DFT results

LaS on Ge(111) by r²SCAN -> interface energy 0.49 J m⁻²
Y impurity at the Ni site of the NiSi(001)/Si(001) heterointerface, 1.12 × 10¹⁴ atoms per square centimeter by HSE (remark: another sort of site lies lower; an idealized interface; the same calculation in r2SCAN failed its lab check) -> Schottky barrier height change for electrons relative to the clean interface -0.28 eV
a-HfO2 covered by crystalline Sc, with 2 O/nm² at the interface by r²SCAN (remark: a learned potential made the glass; this method failed its lab check) -> eWF 3.446 eV
TiN(001) (rock salt type) covered by CoAl(110) by r2SCAN+rVV10 -> interfacial cleavage energy 2.06 J m⁻², min(W_sep, 2γ_metal) 2.06 J m⁻², Young contact angle θY 103 degrees, equilibrium interfacial distance d0 2.20 Å